With GGA-PBEsol, we obtain for monoclinic Al4As2NP (Cm) (remark: without LO-TO splitting) a highest optical phonon frequency at Γ of 594 1/cm.